Simulation summary

Crystal  Symmetry  Case  experiment  Functional  Result
monoclinic Bi2Ba2O2S3  #12  -  -  r²SCAN+rVV10  cell volume per atom 24 A^3/atom
tetragonal Co3YSi  #99  -  -  r2SCAN  maximum atomic magnetic moment μ_max 1.74 μ_B; magnetization 0.00 T; abs(P(EF)) 0.0 %; magnetic energy difference ΔE = E_other − EFM (lowest-energy other order) -56 meV per magnetic atom
monoclinic Cr5O4F8  #8  -  -  r²SCAN+U  cell volume per atom 11 A^3/atom
tetragonal PdCo2MnN  #123  -  -  r2SCAN  net spin moment 1.5 μ_B/atom
monoclinic Cr2Rb9P4H5  #12  -  -  r²SCAN+rVV10  maximum atomic magnetic moment μ_max 1.83 μ_B; magnetization 0.00 T; magnetic energy difference ΔE = E_other − EFM (lowest-energy other order) -79.9 meV per magnetic atom
V-phase AlSc2Si2  -  -  -  r2SCAN  bulk modulus B0 108 GPa
monoclinic MgBiO2Br  #11  -  -  HSE06  calculated smallest valence-to-conduction band separation at the same k-point 4.77 eV
rhombohedral lead metagermanate  #148  -  PbGeO3 (phase not stated): density = 6.54 g/cm³ (single crystal)  r2SCAN  density 6.01 g/cc; cohesive energy (E_coh) 4.67 eV/atom
hexagonal Sn2Co2VNb  #194  -  -  r2SCAN  calculated electronic band gap 0.0 eV
CaFeO(AsO4)  C2/c  -  -  r2SCAN  density 4.31 g/cc; signed distance to the hull of all other phases (positive above) 16 meV/atom; cohesive energy (E_coh) 5.05 eV/atom
Hf2Nb2N3  R-3m  no spin  -  r2SCAN  formation energy per atom -1.5 eV/atom
rhombohedral potassium ferrite  #146  -  -  r²SCAN+U  net spin moment 0.0 μ_B/atom
Cs3AuPb2Ge2  Pmmn  -  -  HSE06  calculated smallest valence-to-conduction band separation at the same k-point 1.12 eV
U2Mo  I4/mmm  -  -  PBE  calculated electronic band gap 0.0 eV
KAgZnTe2  Cmme  -  -  r²SCAN+rVV10  density 5.39 g/cc; signed distance to the hull of all other phases (positive above) 14 meV/atom; cohesive energy (E_coh) 2.80 eV/atom
monoclinic Tl5KS3  #8  -  -  r²SCAN+rVV10  net spin moment 0.0 μ_B/atom